r2SCAN+rVV10 run on perovskite BaTiO3 with 6 Y for Ba and 6 Al for Ti in 8 formula units, one quasi-random cell, stress-free, space group Cc (remark: not checked against measurements) finished: average distance from Ba to its bonded neighbors = 2.745 Å, shortest bond distance involving barium = 2.564 Å, effective coordination number (ECN) of barium = 10.9, largest deviation of Ba from its ideal lattice site = 0.06 Å, average distance from Y to its bonded neighbors = 2.431 Å, shortest bond distance involving yttrium = 2.257 Å